Simulation summary

DFT-r2SCAN run on CoRu₅Ga₆ [Immm] finished: avg. Bader vol. (Co) = 12.1 Å^3, avg. Bader vol. (Ru) = 16.3 Å^3, avg. Bader vol. (Ga) = 11.0 Å^3
r²SCAN+U run on Ti₄O₅ [I4/m] finished: avg. Bader vol. (Ti) = 8.6 Å^3, avg. Bader vol. (O) = 12.1 Å^3
DFT-r2SCAN run on La2Ir4Ge3P [P-4m2] finished: avg. Bader vol. (La) = 19.9 Å^3, avg. Bader vol. (Ir) = 21.3 Å^3, avg. Bader vol. (Ge) = 14.5 Å^3, avg. Bader vol. (P) = 15.1 Å^3
DFT-r2SCAN run on Y₂Ni₅Cu₅ [Pmmm] finished: avg. Bader vol. (Y) = 14.6 Å^3, avg. Bader vol. (Ni) = 13.4 Å^3, avg. Bader vol. (Cu) = 13.8 Å^3
r²SCAN+rVV10 run on CuSbSe2 [Pm] finished: avg. Bader vol. (Cu) = 17.3 Å^3, avg. Bader vol. (Sb) = 24.3 Å^3, avg. Bader vol. (Se) = 29.3 Å^3
r²SCAN+U run on NiHfTeO₆ [P-31c] finished: avg. Bader vol. (Ni) = 9.9 Å^3, avg. Bader vol. (Hf) = 10.0 Å^3, avg. Bader vol. (Te) = 8.4 Å^3, avg. Bader vol. (O) = 12.8 Å^3
DFT-r2SCAN run on YIr3Si2 [Imma] finished: avg. Bader vol. (Y) = 14.6 Å^3, avg. Bader vol. (Ir) = 20.8 Å^3, avg. Bader vol. (Si) = 9.4 Å^3
DFT-r2SCAN run on Y₄Mg₃Pd [P4/mmm] finished: avg. Bader vol. (Y) = 21.6 Å^3, avg. Bader vol. (Mg) = 29.0 Å^3, avg. Bader vol. (Pd) = 33.6 Å^3
DFT-r2SCAN run on BaY₂PtO₅ [P4/mbm] finished: avg. Bader vol. (Ba) = 22.0 Å^3, avg. Bader vol. (Y) = 12.0 Å^3, avg. Bader vol. (Pt) = 18.0 Å^3, avg. Bader vol. (O) = 12.4 Å^3
DFT-r2SCAN run on SrRh2Al3 [Cmcm] finished: avg. Bader vol. (Sr) = 19.8 Å^3, avg. Bader vol. (Rh) = 29.9 Å^3, avg. Bader vol. (Al) = 11.3 Å^3
r²SCAN+rVV10 run on Y6Ge2BiTe3 [C2/m] finished: avg. Bader vol. (Y) = 16.8 Å^3, avg. Bader vol. (Ge) = 36.5 Å^3, avg. Bader vol. (Bi) = 41.7 Å^3, avg. Bader vol. (Te) = 41.5 Å^3
DFT-r2SCAN run on Sc3Pt2Ga [P4/mmm] finished: avg. Bader vol. (Sc) = 10.7 Å^3, avg. Bader vol. (Pt) = 26.2 Å^3, avg. Bader vol. (Ga) = 23.6 Å^3
DFT-r2SCAN run on schuetteite (basic mercury(II) sulfate) [P3₁] finished: avg. Bader vol. (Hg) = 20.2 Å^3, avg. Bader vol. (S) = 3.6 Å^3, avg. Bader vol. (O) = 13.9 Å^3
r²SCAN+rVV10 run on Ba4TiSb4 [P42/nmc] finished: avg. Bader vol. (Ba) = 31.6 Å^3, avg. Bader vol. (Ti) = 13.1 Å^3, avg. Bader vol. (Sb) = 55.5 Å^3
r²SCAN+rVV10 run on C₁₄H₁₆F₃NO₂ [P-1] finished: avg. Bader vol. (C) = 9.0 Å^3, avg. Bader vol. (H) = 6.0 Å^3, avg. Bader vol. (O) = 17.8 Å^3, avg. Bader vol. (N) = 10.2 Å^3, avg. Bader vol. (F) = 15.3 Å^3
r²SCAN+U run on Cu₂(AsO₄)Cl [P2₁/m] finished: avg. Bader vol. (Cu) = 9.7 Å^3, avg. Bader vol. (As) = 7.7 Å^3, avg. Bader vol. (O) = 14.7 Å^3, avg. Bader vol. (Cl) = 25.2 Å^3
DFT-r2SCAN run on Au₄Sn₂Sb [P2₁/m] finished: avg. Bader vol. (Au) = 22.0 Å^3, avg. Bader vol. (Sn) = 20.3 Å^3, avg. Bader vol. (Sb) = 24.9 Å^3
r²SCAN+rVV10 run on KCmCl₄ [P-1] finished: avg. Bader vol. (K) = 20.9 Å^3, mean atomic basin volume of curium from Bader analysis = 19.0 Å^3, avg. Bader vol. (Cl) = 31.8 Å^3
DFT-r2SCAN run on RbPbVO₅ [C2/c] finished: avg. Bader vol. (Rb) = 23.6 Å^3, avg. Bader vol. (Pb) = 14.4 Å^3, avg. Bader vol. (V) = 7.7 Å^3, avg. Bader vol. (O) = 16.2 Å^3
r²SCAN+rVV10 run on Y₂Sb₂O [C2/m] finished: avg. Bader vol. (Y) = 15.3 Å^3, avg. Bader vol. (Sb) = 39.1 Å^3, avg. Bader vol. (O) = 13.8 Å^3
DFT-r2SCAN run on LaYAu₃ [Cmcm] finished: avg. Bader vol. (La) = 22.1 Å^3, avg. Bader vol. (Y) = 15.8 Å^3, avg. Bader vol. (Au) = 27.9 Å^3
DFT-r2SCAN run on CaGdCuSeS₂ [Cmcm] finished: avg. Bader vol. (Ca) = 14.2 Å^3, avg. Bader vol. (Gd) = 16.5 Å^3, avg. Bader vol. (Cu) = 13.6 Å^3, avg. Bader vol. (Se) = 30.7 Å^3, avg. Bader vol. (S) = 29.4 Å^3
r²SCAN+rVV10 run on Ag4SbTe4 [C2/m] finished: avg. Bader vol. (Ag) = 22.3 Å^3, avg. Bader vol. (Sb) = 25.1 Å^3, avg. Bader vol. (Te) = 32.7 Å^3
DFT-r2SCAN run on Na₄Ga₃Ge₃O₁₂(BH₄) sodalite finished: avg. Bader vol. (Na) = 9.2 Å^3, avg. Bader vol. (Ga) = 9.1 Å^3, avg. Bader vol. (Ge) = 8.2 Å^3, avg. Bader vol. (H) = 13.9 Å^3, avg. Bader vol. (B) = 3.7 Å^3, avg. Bader vol. (O) = 19.0 Å^3
DFT-r2SCAN run on TiMo2Cr2 [Cmcm] finished: avg. Bader vol. (Ti) = 10.2 Å^3, avg. Bader vol. (Mo) = 17.1 Å^3, avg. Bader vol. (Cr) = 13.2 Å^3
r²SCAN+rVV10 run on C₈H₁₄CuN₄O₈ [P2₁/c] finished: avg. Bader vol. (Cu) = 9.7 Å^3, avg. Bader vol. (C) = 9.0 Å^3, avg. Bader vol. (O) = 17.1 Å^3, avg. Bader vol. (N) = 11.9 Å^3, avg. Bader vol. (H) = 3.0 Å^3
DFT-r2SCAN run on Na3Cd2PtO6 [C2/m] finished: avg. Bader vol. (Na) = 8.0 Å^3, avg. Bader vol. (Cd) = 14.6 Å^3, avg. Bader vol. (Pt) = 12.1 Å^3, avg. Bader vol. (O) = 13.7 Å^3
DFT-r2SCAN run on Sr4CaCr2O6S2 [P-4m2] finished: avg. Bader vol. (Sr) = 16.6 Å^3, avg. Bader vol. (Ca) = 15.3 Å^3, avg. Bader vol. (Cr) = 8.4 Å^3, avg. Bader vol. (O) = 13.6 Å^3, avg. Bader vol. (S) = 35.4 Å^3
r²SCAN+rVV10 run on CoTaTe₂ [P2₁/c] finished: avg. Bader vol. (Co) = 12.5 Å^3, avg. Bader vol. (Ta) = 14.7 Å^3, avg. Bader vol. (Te) = 32.1 Å^3
DFT-r2SCAN run on Pt₇Cu₃ [C2/m] finished: avg. Bader vol. (Pt) = 16.1 Å^3, avg. Bader vol. (Cu) = 10.1 Å^3
r²SCAN+rVV10 run on C6H7N3 [P21/c] finished: avg. Bader vol. (C) = 9.3 Å^3, avg. Bader vol. (H) = 6.1 Å^3, avg. Bader vol. (N) = 18.4 Å^3
DFT-r2SCAN run on Li₃CaZn₈ [P3m1] finished: avg. Bader vol. (Li) = 4.0 Å^3, avg. Bader vol. (Ca) = 13.8 Å^3, avg. Bader vol. (Zn) = 21.4 Å^3